Compound, Symmetry, Method, Result
Ba₂Pd₄Bi₃As, P4̄m2, r²SCAN+rVV10, resistivity–mean free path product along the worst axis 103 ×10⁻¹⁶ Ω m²
WBr₃Cl, P1̄, r²SCAN+U+rVV10, m_e* 5.00 m₀